Crystal; Symmetry; Theory; Remark; Formation energy [eV per atom]
NiAs2; Fm-3m; MACE-MPA-0 (machine-learned potential); -; -0.07
monoclinic PdTa2S6; No. 12; DFT (PBE); doubtful: it includes the strain energy of another functional's geometry; -0.90
rhombohedral SbScSe2Te; No. 160; PET-OMat-S+D3(BJ) (machine-learned potential); -; -0.82
monoclinic In2Sc4O9; No. 8; DFT (PBEsol); -; -2.88